Calculated properties

We ran PBE0-D3(BJ)/SMD//B3LYP-D4 with no outer waters on the aqueous conversion of [Ba(H2O)9]²⁺ (tricapped trigonal prismatic, singlet) to [Ba(H2O)8]²⁺ (square antiprismatic, singlet) (balanced by liquid water) (remark: not checked against measurements) and found that its Gibbs energy change under standard-state conditions at 25 °C is -3.5 kJ/mol.
We ran r2SCAN+rVV10//rev-vdW-DF2 on the decomposition of chemisorbed or physisorbed SiClI to surface-bound SiCl and I on Co/Si-terminated CoSi2(110) (remark: not checked against measurements) and found that its reaction energy for separately adsorbed reactants and products is -0.90 eV.
When atomic O adsorbed on Rh(211) precovered with 1.7 (EtCp) per nm² (1.78 nm² cell) is calculated with RPBE//rev-vdW-DF2 (remark: the same calculation in rev-vdW-DF2 missed its lab check on clean surfaces; the clean surface's cell may differ in width), the ΔΔE_ads vs. clean surface (positive = weaker binding) is -0.19 eV.
We ran r2SCAN+rVV10 on a shorted capacitor of polar (Pca21) Hf0.5Zr0.5O2 (111) between Rh(111) electrodes (6 cation planes thick, ordered alloy, fcc Rh strained to fit the film, abrupt single-domain model, polarization counted from cubic fluorite, with 1/2 H added for each outermost cation at its top interface, polarized away from the top interface, at the interface that the polarization points away from) (remark: not checked against measurements) and found that its areal number density of film H to electrode Rh contacts is 11.0 per nm², its shortest contact distance between film H and electrode Rh atoms is 1.64 Å, its mean interfacial bond length between film H and electrode Rh is 1.79 Å, its areal number density of film O to electrode Rh contacts is 6.6 per nm², its shortest contact distance between film O and electrode Rh atoms is 1.99 Å and its mean interfacial bond length between film O and electrode Rh is 2.09 Å.
We ran CCSD(T)//ωB97X-D3(BJ) on the gas-phase ion-pair formation e⁻ + YPhCl2 → YCl2⁺ + Ph⁻ + e⁻ (remark: not checked against measurements) and found that its thermochemical threshold at 0 K is 9.04 eV.
When the elementary step Al(C2H5)Cl2* → AlCl2* + C2H5* on RuAl(110) with mixed Al/Ru termination is calculated with rev-vdW-DF2, the transition-state Al–C bond length for the bond being broken is 2.32 Å, the magnitude of the imaginary frequency at the transition state in the rigid-slab approximation is 110 1/cm, the net adsorbate charge at the transition state from Bader analysis is 0.10 e and the zero-point vibrational energy correction to the forward reaction barrier is -0.01 eV.
We ran transition-state theory on rev-vdW-DF2//r2SCAN+rVV10 on the ligand transfer F* + Zn(C2H5)2 → C2H5* + ZnF(C2H5), which hands C2H5 to a top Zr atom (originally bonded to 5 F and 3 O) on F-terminated m-ZrO2(-111) (18.0 F nm⁻²) (1.33 nm² cell) (remark: r2SCAN+rVV10 missed its lab check on barriers; the products lie above the transition state; the starting site has a lower form; the surface is metastable, as it has a lower form) and found that its log10 of the pseudo-first-order rate constant in s⁻¹ per free site, from the gas at 1 Torr and 150 °C is -7.4, its log10 of the pseudo-first-order rate constant in s⁻¹ per free site, from the gas at 1 Torr and 250 °C is -6.1, its log10 of the pseudo-first-order rate constant in s⁻¹ per free site, from the gas at 1 Torr and 350 °C is -5.2, its log10(k/s⁻¹) from the adsorbed state at 150 °C is 0.9, its log10(k/s⁻¹) from the adsorbed state at 250 °C is 2.9 and its log10(k/s⁻¹) from the adsorbed state at 350 °C is 4.3.
We ran r2SCAN molecular dynamics on the recoil ejection of F from the surface of initially bare Al(111), then modified (added F: 3.6 per nm²) (kick along the outward normal to the F atom, which has 1 F-Al bond to the surface and is outermost, 0.83 nm² cell at 0 K) (remark: this method missed its lab check on differences between elements' cohesive energies; the fragment may still share charge with the slab where its flight was stopped) and found that its threshold recoil energy is 7.71 eV and its recoil threshold energy normalised by the frozen-atom removal energy is 1.18.
We ran PBEsol on r2SCAN+rVV10 geometries on (Y, W) co-doped rutile TiO2 with 2 Y and 1 W on Ti sites in 16 formula units (lowest arrangement found, stress-free, space group P1, the ideal rutile cell's axes a ≤ b) (remark: not checked against measurements; the rutile cell can't hold a distortion that may lower it) and found that its mean Z*aa(W) is 8.41 e, its average Born dynamical charge of W along b is 8.28 e, its mean cc component of the Born effective charge tensor of W is 8.44 e, its mean Z*aa(O) is -2.94 e, its average Born dynamical charge of O along b is -2.95 e and its mean cc component of the Born effective charge tensor of O is -3.39 e.
When the reaction CHOH* → CH* + OH* on Mo/Si-terminated tetragonal MoSi2(110) is calculated with harmonic transition-state theory on RPBE//rev-vdW-DF2, the log10 k_fwd (s⁻¹) at 200 °C is 12.4, the log10 k_fwd (s⁻¹) at 300 °C is 12.5, the log10 k_fwd (s⁻¹) at 400 °C is 12.7 and the log10 of the reverse rate constant in s⁻¹ at 300 °C, per site at unit coverages is -4.1.
We ran PBEsol on rescaled r2SCAN geometries on a substrate-free layer, 1.16 nm thick, parallel to the (100) plane of trimolybdenum silicide in Pm-3n, #223 (9 atomic layers, both faces Mo/Si-terminated, 300 K, current along the less conductive in-plane <100> axis) (remark: not checked against measurements) and found that its ballistic conductance per unit width for a Fermi level shift of -0.2 eV is 9.85 G₀/nm, its ballistic conductance per unit width for a Fermi level shift of -0.1 eV is 10.8 G₀/nm, its ballistic conductance per unit width for a Fermi level shift of +0.1 eV is 10.5 G₀/nm and its ballistic conductance per unit width for a Fermi level shift of +0.2 eV is 10.4 G₀/nm.
When an O atom (bonded to 3 Ga; 2.72 Å from the defect) at an O vacancy holding two H (charge 0; as two H on metals; the missing O was bonded to 2 Ga and 1 Zn; nearest metals Ga at 1.7 Å, Zn at 2.6 Å, Ga at 2.6 Å, Ga at 3.1 Å and Ga at 3.1 Å) in amorphous In-Ga-Zn oxide (In:Ga:Zn = 1:2:1) is calculated with r²SCAN (remark: such values missed their lab check; a learned potential made the glass; includes a lasting rearrangement of the glass), the oxygen-17 quadrupolar coupling C_Q is 5.76 MHz and the EFG tensor asymmetry is 0.16.